First-principles data

formula, symmetry, theory, elastic stiffness coefficient c44 [GPa], Poisson's ratio (Voigt–Reuss–Hill average), polycrystalline longitudinal sound velocity [km/s], aggregate shear-wave velocity V_S [km/s], Θ_D (elastic) [K]
tetragonal AgLaPdSn₂, P4/nmm, MACE-MPA-0 (machine-learned potential), 29.17, 0.359, 3.674, 1.723, 200.1
rhombohedral CaPSY, R3m, r2SCAN meta-GGA, 54.30, 0.212, 6.342, 3.832, 441.3
trigonal Cd₂HgSSe₂, P3m1, Stillinger-Weber (force field), 26.59, 0.278, 3.870, 2.147, 237.8
MgZn4S3Te2, R3m, PET-OMAD-S (machine-learned potential), 13.07, 0.338, 4.282, 2.118, 247.8